Simulation summary

At the DFT-PBEsol level, WMo2 (space group P-3m1) (-1.2% uniaxial strain along [0001]) shows a lowest optical phonon at the zone centre (negative if imaginary) of 175.3 cm⁻¹.